First-principles data

CaCuIn<sub>6</sub> (P4/mmm)
functional: r2SCAN
C11: 70.8 GPa
C12: 30.3 GPa
C13: 45.7 GPa
C33: 70.3 GPa
C44: 17.8 GPa
C66: 18.2 GPa